Calculations on C at the Σ75 (3 -4 0)/(2 -11 10) 52.2° asymmetric GB in CsCl-type NiAl (lowest arrangement found, 1.63 solute atoms per nm²) with DFT (r2SCAN) (remark: the solute changed the boundary's structure) yield a shortest C-Ni distance of 1.91 Å and a mean Voronoi volume of the C solute atoms of 8.0 Å³.